compound & space group & system & method & remark & result \\
\hline
rutile titanium dioxide & P4₂/mnm & V_O, charge 0, spin 1, about C1 symmetry, nucleus: O with 3 Ti at 1.88 to 1.98 Å, 8.35 Å from the atom with the most spin & PBEsol on HSE06 geometries & the sign means little, as η is near 1 & nuclear quadrupole coupling constant of ¹⁷O 0.82 MHz \\
MoN & Pnma & Li migration by the interstitial mechanism, axes b < c < a & optB86b-vdW on r²SCAN geometries & not checked against measurements; the perfect host can distort, which makes this less sure & energy barrier for migration parallel to [010] 2.84 eV; upper bound on the barrier to 3D long-range migration, Em 3.44 eV; formation energy of the highest transition state for Li migration, referenced to bulk Li 5.39 eV \\